Formula, Space group, Method, Result
MgAg12Al3, P4/mmm, r2SCAN, d_NN(Ag–Ag) 2.85 Å; nearest-neighbour Ag–Al distance 2.85 Å; nearest-neighbour Mg–Ag distance 2.90 Å
Ta4CSe5, C2/m, r2SCAN, nearest-neighbour Ta–C distance 2.09 Å; nearest-neighbour Ta–Se distance 2.57 Å
Co4Ga3Ge, R3, r2SCAN, nearest-neighbour Co–Ge distance 2.33 Å; nearest-neighbour Co–Ga distance 2.38 Å
MgHfAuIn, P4mm, r2SCAN, nearest-neighbour Mg–Au distance 2.80 Å; nearest-neighbour Hf–Au distance 2.92 Å; nearest-neighbour Hf–In distance 3.10 Å
RaSrCaSeO6, F-43m, r2SCAN, nearest-neighbour Se–O distance 1.81 Å; nearest-neighbour Ca–O distance 2.28 Å; nearest-neighbour Ra–O distance 2.90 Å; nearest-neighbour Sr–O distance 2.90 Å
Tl3CeSe3, P21/m, r²SCAN+rVV10, nearest-neighbour Ce–Se distance 2.93 Å; nearest-neighbour Tl–Se distance 3.02 Å
Zr4IrCu, Cmmm, r2SCAN, nearest-neighbour Zr–Ir distance 2.84 Å; nearest-neighbour Zr–Cu distance 2.85 Å
Fe6Co, I4/mmm, r2SCAN, nearest-neighbour Fe–Co distance 2.45 Å; d_NN(Fe–Fe) 2.47 Å
Y5MgIn3, P63/mcm, r2SCAN, nearest-neighbour Y–In distance 3.11 Å; nearest-neighbour Y–Mg distance 3.25 Å; d_NN(Y–Y) 3.32 Å
C2H2Cl2Cu2N3, Pnna, r²SCAN+rVV10, nearest-neighbour C–H distance 1.08 Å; nearest-neighbour C–N distance 1.32 Å; nearest-neighbour Cu–N distance 1.91 Å; nearest-neighbour Cu–Cl distance 2.22 Å
CoNi2, P21/m, r2SCAN, nearest-neighbour Co–Ni distance 2.44 Å; d_NN(Ni–Ni) 2.45 Å
Sr2La6Cu7FeO20, Pm, r²SCAN+U, nearest-neighbour Cu–O distance 1.87 Å; nearest-neighbour Fe–O distance 1.94 Å; nearest-neighbour La–O distance 2.47 Å; nearest-neighbour Sr–O distance 2.58 Å